Calculated properties

Task: estimate the WC result for a (100)-oriented surface of Mn1 Ni2 Zn1 (I4/mmm, tetragonal) (5.6 Å slab).
Answer: work function 4.3 eV

Task: estimate the DFT-r2SCAN result for a (010)-oriented surface of Hf2 Mo1 Pt1 Si2 (Pmn2_1, orthorhombic) (13.4 Å slab).
Answer: surface energy 2.7 J/m²

Q: What does DFT (LDA) give for a (001)-oriented surface of Ga6 Mg5 Zn1 (Immm, orthorhombic) (19.0 Å slab)?
A: The work function is 4.1 eV.

Task: estimate the r²SCAN+rVV10 result for Co1 Hf1 Zr2 (Cmc2_1, orthorhombic).
Answer: density of states within about 0.4 eV of the Fermi level 1.131 states/eV per atom and energy of mixing from Zr3Co and Hf3Co in the Cmcm structure 1.928 meV/atom

Q: What does DFT-HSE06 give for a strontium-for-barium substitution in Au1 Ba2 (I4/mmm, tetragonal) (site fraction 1/18)?
A: The substitution energy is 0.0 eV.

Task: estimate the BEEF-vdW result for Pt substituting for Pd (site 3 of 5) in WPd12Sn3 (P4/mmm) (4.17% Pt).
Answer: density of states within about 0.4 eV of the Fermi level 0.520 states/eV per atom

Task: estimate the r²SCAN+rVV10 result for a (100)-oriented surface of La1 Ni1 Rh1 Sb1 Sn1 (P4/nmm, tetragonal) (4.4 Å slab).
Answer: density of states within about 0.2 eV of the Fermi level 0.602 states/eV per atom

Task: estimate the DFT-r2SCAN result for Cd3 Hg2 S6 Zn1 (P3m1, trigonal).
Answer: lattice constant a 4.105 Å and lattice constant c 20.24 Å

Task: estimate the SG4 result for In substituting for Au in Ca2AuCu3Ge4 (P-4m2) (1 in 4).
Answer: density of states within about 0.4 eV of the Fermi level 0.369 states/eV per atom

Q: What does DFT-PBEsol give for a cadmium-for-silver substitution (site 3 of 7) in Ag7 Al3 (Pm, monoclinic) (site fraction 1/28)?
A: The density of states within about 0.4 eV of the Fermi level is 0.245 states/eV per atom.

Q: What does DD-r²SCANH give for a neutral cadmium interstitial in B2 Cd3 O6 (P-1, triclinic) (44-atom simulation cell)?
A: The calculated widest gap near the Fermi level is 2.990 eV and the calculated gap between filled and empty levels is 2.990 eV.

Q: What does DFT-HSE06 give for S substituting for O (site 3 of 3) in Y2V2O7 (C2/m) (1 in 21) (remark: doubtful: it includes the strain energy of another functional's geometry)?
A: The substitution energy is 2.2 eV.

Task: estimate the MACE-MPA-0 (machine-learned potential) result for MgNiO3 (R-3).
Answer: shear modulus (Hill average) 72.71 GPa, Young's modulus (Hill average) 188.6 GPa, elastic constant C11 266.1 GPa, elastic constant C12 125.7 GPa, elastic constant C13 100.8 GPa and elastic constant C33 220.5 GPa

Task: estimate the DFT-PBEsol result for the (110) surface of Pt5NiCu4 (P4/mmm) (3.8 Å film).
Answer: net moment 0.2 μB per atom

Q: What does rVV10 give for Au2 F8 Sn1 (P-1, triclinic) (remark: without LO-TO splitting)?
A: The top optical phonon is 603 cm⁻¹.

Task: estimate the OFR2 result for Ag1 Au1 Cl5 Cs2 F1 (Fmm2, orthorhombic).
Answer: mean electron mass 1.04 electron masses